PtZnSeTe (space group P4/mmm), +2.4% uniaxial strain along [110], other dimensions held by r2SCAN -> D(E) averaged from about 0.2 eV below to about 0.2 eV above EF 0.291 states/eV per atom, average Fermi velocity 10.86 10⁵ m/s, axial stress under uniaxial loading (tensile positive) 4.272 GPa
altaite (lead telluride), uniaxial strain ∥ [001]: -2.4% by PBE0 -> calculated smallest valence-to-conduction band gap at the same k-point 1.609 eV; vs experimental value: unstrained PbTe (rocksalt, Fm-3m): smallest direct gap 0.32 eV (300 K, direct)
NbVO4 (space group Cmmm) by PBE -> a 6.624 Å, lattice parameter b 6.733 Å, lattice parameter c 3.000 Å, ρ_calc 5.160 g/cm³, mean nearest-neighbor separation 2.000 Å
tetragonal zirconium oxysulfide, (001) plane strained biaxially by +1.5%, remaining dimensions unchanged by PET-OMat-S (machine-learned potential) -> energy relative to the unstrained structure 7.224 meV/atom, mean biaxial stress (tension positive) 5.421 GPa